DFT results

compound & space group & case & theory & longest N–X distance (X = first-shell neighbor) [angstrom] & mean transverse normal strain [%] \\
\hline
Co$_{3}$Ni$_{3}$Cd$_{2}$N$_{2}$ & Pmmm & under uniaxial strain of +3% in the [100] direction & DFT-PBEsol & 1.921 & -0.832 \\